Calculated properties

## reaction Hf(cyclo[CCHCHCHCH])(CH3)2(Cp)* → Hf(CH3)2(Cp)* + cyclo[CCHCHCHCH]* on Hf/N-terminated HfN(100)
rev-vdW-DF2 results
remark: a much lower path may exist
dTS(Hf-C), breaking bond: 2.46 angstrom
absolute value of the transition-state imaginary frequency, frozen slab: 29 cm^-1
net atomic Bader charges summed over the adsorbate in the transition state: -1.05 e
ZPVE correction to the forward barrier height: -0.01 eV